Calculated properties

## BaGeO3 in P212121, O vacancy, site 4a at 0.24 0.1 0.59, in the growth that favours it most
r2SCAN with HSE06 band edges results
remark: further charges may be stable
formation energy with Fermi level in mid gap: 0.57 eV

## low clinoenstatite magnesium metasilicate, H interstitial defect, under the most favorable growth conditions for the defect
r2SCAN with HSE06 band edges results
formation energy with Fermi level in mid gap: 1.20 eV

## IrSbTe in P213, cubic, Te-site O, under the most favorable growth conditions for the defect
r2SCAN with HSE06 band edges results
formation energy with Fermi level in mid gap: 2.36 eV

## hexagonal lithium phosphide, Li-site vanadium, 4f site at (1/3, 2/3, 0.58), at the chemical potential limit minimizing the defect formation energy
r2SCAN with HSE06 band edges results
formation energy with Fermi level in mid gap: 1.08 eV

## ordered CdTe0.75Se0.25 in R3m, rhombohedral, Cd-site Eu, 3a site, fractional coordinates 0, 0, 0.74, growth limit where the defect forms most readily
r2SCAN+rVV10 with HSE06 band edges results
remark: further charges may be stable
formation energy with Fermi level in mid gap: 1.59 eV

## Ag2CdGeTe3Se in Cm, monoclinic, H interstitial defect, under the most favorable growth conditions for the defect
r2SCAN+rVV10 with HSE06 band edges results
remark: further charges may be stable
formation energy with Fermi level in mid gap: 1.48 eV

## β-bismuth trioxide, Bi-site Er, under the most favorable growth conditions for the defect
r2SCAN with HSE06 band edges results
remark: further charges may be stable
formation energy with Fermi level in mid gap: 0.84 eV

## RbLiMoO4 in Cc, Mg on Li's site, in the growth that favours it most
r2SCAN with HSE06 band edges results
remark: further charges may be stable
formation energy with Fermi level in mid gap: -0.21 eV

## Sb2TeSe2 in R3m, rhombohedral, missing Se atom, 3a site, fractional coordinates 0, 0, 0.83, growth limit where the defect forms most readily
r2SCAN+rVV10 with HSE06 band edges results
remark: further charges may be stable
formation energy with Fermi level in mid gap: 0.91 eV

## Cu2HgGeTe2Se2 in C2, monoclinic, missing Te atom, under the most favorable growth conditions for the defect
r2SCAN+rVV10 with HSE06 band edges results
formation energy with Fermi level in mid gap: 1.55 eV

## K2Ca6Si4O15 in P2/c, Li on Ca's site, site 2e at 0 0.7 0.25, in the growth that favours it most
r2SCAN with HSE06 band edges results
remark: further charges may be stable
formation energy with Fermi level in mid gap: -0.54 eV

## Bi10O12(SeO4)3 in C2, monoclinic, H interstitial defect, chemical potentials set by the host's decomposition products
r2SCAN with HSE06 band edges results
formation energy with Fermi level in mid gap: 0.45 eV

## norsethite barium magnesium carbonate in R-3c, rhombohedral, Mg self-interstitial, under the most favorable growth conditions for the defect
r2SCAN with HSE06 band edges results
remark: further charges may be stable
formation energy with Fermi level in mid gap: 4.17 eV

## AgAlSiSe4 in I-4, tetragonal, missing Se atom, under the most favorable growth conditions for the defect
r2SCAN+rVV10 with HSE06 band edges results
formation energy with Fermi level in mid gap: 1.73 eV

## Ba2(BO3)Br in P-3m1, trigonal, O-site N, under the most favorable growth conditions for the defect
r2SCAN with HSE06 band edges results
formation energy with Fermi level in mid gap: 1.82 eV

## CoGeTe in Pbca, orthorhombic, Te-site I, under the most favorable growth conditions for the defect
r2SCAN with HSE06 band edges results
formation energy with Fermi level in mid gap: 1.60 eV

## C8H13CdCl2N5O4 in P-1, Cl vacancy, site 2i at 0.49 0.65 0.1, in equilibrium with the phases into which the crystal would decompose
r2SCAN+rVV10 with HSE06 band edges results
formation energy with Fermi level in mid gap: 1.10 eV

## ZnGa2SiAs4 in I-42m, Pm on Zn's site, in the growth that favours it most
r2SCAN with HSE06 band edges results
formation energy with Fermi level in mid gap: 2.77 eV

## SrY2O4 in Fd-3m, La on Sr's site, in the growth that favours it most
r2SCAN with HSE06 band edges results
remark: further charges may be stable
formation energy with Fermi level in mid gap: -1.60 eV

## Ba3ThSe5S2 in Imm2, orthorhombic, S-site As, under the most favorable growth conditions for the defect
r2SCAN+rVV10 with HSE06 band edges results
formation energy with Fermi level in mid gap: 1.68 eV

## monoclinic zirconium oxide, Zr-site Ce, under the most favorable growth conditions for the defect
r2SCAN with HSE06 band edges results
remark: further charges may be stable
formation energy with Fermi level in mid gap: 0.83 eV

## Ag3Sn2Ge3P6 in I-43m, O on P's site, in the growth that favours it most
r2SCAN with HSE06 band edges results
formation energy with Fermi level in mid gap: 1.99 eV

## CdIn4As4S in R3m, rhombohedral, As-site C, 3a site, fractional coordinates 0, 0, 0.75, growth limit where the defect forms most readily
r2SCAN+rVV10 with HSE06 band edges results
formation energy with Fermi level in mid gap: 2.23 eV

## monoclinic lanthanum niobate, La self-interstitial, under the most favorable growth conditions for the defect
r2SCAN with HSE06 band edges results
formation energy with Fermi level in mid gap: 2.12 eV

## Ca7NbSi4O17F in Pc, interstitial H, in the growth that favours it most
r2SCAN with HSE06 band edges results
remark: further charges may be stable
formation energy with Fermi level in mid gap: 1.12 eV

## ordered Mg0.2Cd0.8S in R3m, rhombohedral, Cd on the S site, 3a site, fractional coordinates 0, 0, 0.15, growth limit where the defect forms most readily
r2SCAN+rVV10 with HSE06 band edges results
formation energy with Fermi level in mid gap: 1.63 eV

## Ag2In2TeSe3 in C2, Se on Te's site, in the growth that favours it most
r2SCAN+rVV10 with HSE06 band edges results
formation energy with Fermi level in mid gap: -0.01 eV

## Pb3ZrTi2O9 in Cm, monoclinic, Pb-site Tl, 2a site, fractional coordinates 0.33, 0, 0.33, growth limit where the defect forms most readily
r2SCAN with HSE06 band edges results
remark: further charges may be stable
formation energy with Fermi level in mid gap: -0.04 eV

## BiRuSe in P21/c, monoclinic, Se-site S, under the most favorable growth conditions for the defect
r2SCAN with HSE06 band edges results
formation energy with Fermi level in mid gap: 0.14 eV

## ordered Mg0.5Cd0.5SnAs2 in I-4, tetragonal, H interstitial defect, under the most favorable growth conditions for the defect
r2SCAN+rVV10 with HSE06 band edges results
formation energy with Fermi level in mid gap: 1.25 eV

## maricite-type AgMgVO4, Ag-site Sr, chemical potentials set by the host's decomposition products
r2SCAN with HSE06 band edges results
remark: further charges may be stable
formation energy with Fermi level in mid gap: 1.47 eV

## Mg2ZnS3 in Cc, Fe on Mg's site, site 4a at 0 0.08 0, in the growth that favours it most
r2SCAN with HSE06 band edges results
formation energy with Fermi level in mid gap: 0.26 eV